formula, space group, case, method, ⁶⁹Ga quadrupole coupling constant [MHz], EFG asymmetry (Vxx − Vyy)/Vzz, Voronoi atomic spin population ρ [electrons], integrated s spin density inside the atomic PAW sphere [electrons], Np↑ − Np↓ in the atom's PAW sphere [electrons], d-projected spin magnetization within the atom's PAW sphere [electrons]
wurtzite GaN, P63mc, "In on Ga's site next to Zn on Ga's site, charge 0, spin 1/2, about Cs symmetry, nucleus: Ga with 4 N at 1.91 to 1.95 Å, 3.8 Å from the atom with the most spin, mean of 2 alike", HSE06 hybrid DFT, -7.51, 0.23, -0.002, -0.002, -0.003, 0.003